Simulation summary

- calcium scandium oxide Ca$_3$Sc$_4$O$_9$ (#146): r²SCAN bulk modulus B 147 GPa
- B$_3$AsO$_6$ (#9): r²SCAN volume 14.8 Å^3/atom
- Ca$_3$CuFe$_{12}$Ti$_{16}$O$_{48}$ (#8): r²SCAN+U volume 10.4 Å^3/atom
- RbLa$_4$Sb$_2$AsTe$_2$ (#160): HSE06 calculated band gap 0.37 eV
- nickel aluminum oxide Ni$_9$Al$_2$O$_{12}$ (#12), (112) slab: r²SCAN+U surface energy γ 1.59 J/m2
- Tl2YSb4O12Cl (P-31c): r²SCAN+rVV10 elongation of the equilibrium crystal shape 1, Wulff shape flatness 3.99, dominant facet family's share of the equilibrium crystal shape (ECS) area 67 %, weighted surface energy of the Wulff shape 0.53 J/m2, formation energy of a 5 nm nanoparticle -1.722 eV/atom, equilibrium morphology sphericity 0.67
- Zr$_2$ReAl$_3$ intermetallic (#194): r²SCAN, from the Fermi surface ⟨ħω_p⟩ 1.84 eV
- rhodium titanium vanadium nitride Rh$_2$Ti$_2$V$_2$N$_3$ (#164): r²SCAN (remark: the magnetic order is undecided) net magnetization 0.00 μB/atom